formula  symmetry  system  theory  remark  result
TiSi2O6  C2, #5  -  PBE0  -  calculated band gap 6.67 eV
BiSbI6  -  sheet, +0.8% biaxial strain in its plane  DFT-PBEsol  -  energy relative to the unstrained cell 0.288 meV/atom; mean in-plane stress, positive in tension 0.117 N/m
ReTiTe4  P-6m2, #187  -  DFT-PBE  doubtful  largest spin moment on one atom 0.195 μB
CuInO2  P4mm  at 8 GPa  DFT-PBE  -  change in volume -12.39 %
TiV2NbO8  Pm  -  DFT-PBEsol  -  shortest distance from V to its first shell of neighbours 1.752 Å; longest distance from V to its first shell of neighbours 1.986 Å
rutile (TiO2)  -  +2.4% biaxial strain in the (001) plane  DFT (LDA)  -  energy relative to the unstrained cell 13.64 meV/atom; mean in-plane stress, positive in tension 8.803 GPa
ordered Mg2Ge0.5Si0.5O4  P3m1, #156  +0.8% uniaxial strain along [0001]  DFT-PBEsol  -  mean transverse strain -0.196 %
Sc2ZrN2S2  P-6m2  -  DFT-HSE06  -  calculated band gap 1.57 eV
YInO3  R32  -  DFT-PBEsol  -  shear modulus (Hill average) 59.69 GPa; Young's modulus (Hill average) 158.9 GPa; elastic constant C11 260.9 GPa; elastic constant C12 137.4 GPa; elastic constant C13 111.0 GPa
IrRu  P-6m2, #187  -2.4% biaxial strain in the (0001) plane  DFT-PBE  -  lowest optical phonon at the zone centre (negative if imaginary) 155.0 cm⁻¹
ordered InTe0.25Se0.5S0.25  P3m1, #156  -  MACE-MPA-0+D3(BJ) (machine-learned potential)  -  volume 30.6 Å³/atom
BiTiO3  R-3, #148  -  PBE+D3(BJ)  -  bulk modulus 32 GPa
SnHfS4  C2/m, #12  on the lattice of TiSnS4  DFT (LDA)  -  density of states within about 0.4 eV of the Fermi level 0.152 states/eV per atom
Ga3Gd3Ho2  P63/mcm, #193  -  PBE+U  -  lattice constant a 8.748 Å; lattice constant c 6.425 Å
CdI2  -  2D sheet, -2% biaxial strain in its plane  DFT-PBE  -  hole mass (harmonic mean over directions) 0.705 m_e; energy relative to the unstrained cell 4.896 meV/atom; mean in-plane stress, positive in tension -0.719 N/m
TiWAl  P-6m2  at 5 GPa  DFT-PBE  -  density of states at the Fermi level 0.442 states/eV per atom; mean Fermi velocity 5.089 10⁵ m/s